Crystal & Space group & Case & Method & Remark & Emission peak if radiative (hole capture at charge +2) [eV] \\
\hline
orthorhombic ZrO2 & Pca21 & silicon incorporated on the oxygen sublattice, lattice site of multiplicity 4 and Wyckoff letter a, bonded to 3 Zr and 1 O, bond lengths averaging 2.23 Å & r2SCAN with HSE06 band edges & such peaks were too low in GaN & 2.08 \\